Calculated properties

Within DFT (r2SCAN), annealed hcp Ru(0001) surface with 7.9 randomly deposited H atoms per nm² (configurational average (2 samples), supercell area A = 101 Å²) is found to have a mean length of the Ru–H bonds joining the added atoms to the substrate of 1.89 angstrom.
Within DFT (r2SCAN), one hydrogen atom per cell adsorbed on CsCl-type RuAl(110) (in-plane cell area 101 Å²) is found to have a mean length of the Ru–H bonds joining the added atoms to the substrate of 1.79 angstrom.